Simulation summary

Q: What does r²SCAN give for InGaZnO4 (R3m) with Ti on 4% of the Ga sites (4.9×10²⁰ cm⁻³) (crystal with Ga and Zn in separate layers, periodic array of neutral dopants, at the undoped r2SCAN lattice, no spin-orbit coupling) (remark: not checked against measurements)?
A: The average energy of the resonant Ti d level in the conduction band (VBM = 0) is 3.44 eV, the energy above the valence band edge of the bottom of the conduction-band Ti d level is 3.12 eV, the high-energy edge of the titanium d level in the conduction band, measured from the top of the valence band is 3.81 eV, the occupancy of the Ti d level in the conduction band is 0.0 % and the fraction of the conduction-band Ti d level localized on Ti is 68 %.